Computed values

## Po2 Th1 [P-3m1, #164]
r2SCAN shifted to the HSE06 gap+SOC results
static refractive index n(0): 3.21
high-frequency dielectric constant: 10.3
refractive index at 589 nm: 3.16
zero-frequency electronic birefringence Δn(0): 0.479
optical birefringence at 589 nm: 0.139
photon energy hν at the 1 per micron onset of direct absorption: 1.24 eV

## Ga2 Mg5 Rh4 [P-1, #2]
r2SCAN results
Rh 4d PDOS per atom integrated over occupied states: 8.7
centre of gravity of the occupied Rh 4d states with respect to the Fermi energy: -2.26 eV
Ga 4s PDOS per atom integrated over occupied states: 1.2
centre of gravity of the occupied Ga 4s states with respect to the Fermi energy: -7.10 eV
Ga 4p PDOS per atom integrated over occupied states: 2.4
centre of gravity of the occupied Ga 4p states with respect to the Fermi energy: -3.71 eV

## Ag2 As1 S3 [Imm2, #44]
r2SCAN results
ρλ along the worst axis: 600 ×10⁻¹⁶ Ω m²

## Co1 K1 Mo1 S3 [P21/m, #11]
r2SCAN results
Co–S nearest-neighbor distance: 2.20 Å
Mo–S nearest-neighbor distance: 2.40 Å
K–S nearest-neighbor distance: 3.14 Å

## Br5 Cl1 Cs2 Re1 [I4mm, #107]
r2SCAN+rVV10 results
m*_DOS (electrons): 3.0 m₀
conduction-band effective DOS at room temperature: 1.3e+20 per cm³
energy of the next same-spin conduction band above the lowest conduction band: 0.07 eV
hole effective mass m_h*: 2.5 m₀
m*_DOS,h: 3.4 m₀
N_V (300 K): 1.5e+20 per cm³

## Hf2Pt3Au [P4mm]
r2SCAN results
imaginary part of the interband dielectric function at 3 eV: 15
imaginary part of the interband dielectric function at 5 eV: 17

## Ag1 Au4 Zn3 [P4/mmm, #123]
r2SCAN results
avg. Bader vol. (Ag): 15.7 Å³
avg. Bader vol. (Au): 19.7 Å³
avg. Bader vol. (Zn): 11.5 Å³

## Co4Pt5 [I4/mmm]
r2SCAN results
slope of ln(magnetic moment) vs. ln(volume): 0.34
K: 222 GPa

## Cr1 F4 Rb1 [C2/c, #15]
r2SCAN+U results
Néel temperature T_N: 16 K
molecular-field ordering temperature: 28 K
Θ_CW: -25 K
magnon bandwidth W: 5.0 meV
maximum magnon velocity: 2.0 km/s
magnon velocity (minimum): 0.51 km/s

## Ag6 Sc1 Si2 [P4/mmm, #123]
r2SCAN results
imaginary part of the interband dielectric function at 0.5 eV: 78
imaginary part of the interband dielectric function at 0.75 eV: 56
imaginary part of the interband dielectric function at 1 eV: 35
imaginary part of the interband dielectric function at 1.25 eV: 22
imaginary part of the interband dielectric function at 1.5 eV: 17
imaginary part of the interband dielectric function at 2 eV: 12

## Hf4NiCu [P4/mmm]
r2SCAN results
G: 59.0 GPa
modulus of elasticity: 154 GPa
Poisson coefficient: 0.30
crystal density: 12.8 g cm⁻³
K: 131 GPa
universal anisotropy factor A_U: 0.30

## GdCo9Si2 [I41/amd]
r2SCAN results
remark: metallic, and in good metals electrons carry most of the heat
B/G: 2.53
P-wave velocity V_P: 5.38 km/s
transverse wave speed c_T: 2.74 km/s
average elastic wave velocity v_m: 3.07 km/s
Debye temperature θ_D: 396 K
lower limit of lattice thermal conductivity: 1.1 W/mK